| compound | symmetry | system | method | remark | result |
|---|---|---|---|---|---|
| isolated Y⁰–Te⁰ atom pair | - | lowest-energy electronic solution found, vs. two non-interacting atoms | scalar-relativistic MP2 | not checked against measurements | V(r = 0.4 Å) 5548.9 eV; V(r = 0.45 Å) 3957.9 eV; V(r = 0.5 Å) 2930.7 eV; V(r = 0.6 Å) 1703.2 eV; V(r = 0.7 Å) 1012.9 eV; V(r = 0.8 Å) 609.2 eV |
| ordered Mg0.5Cd0.5Ag | Fm-3m, no. 225 | geometry optimized at the r²SCAN level | LAK + Boltzmann transport with a constant mean free path | the same calculation in r2SCAN missed its lab check | low-field Hall coefficient R0 at T = 295 K 0.608 ×10⁻¹⁰ m³/C |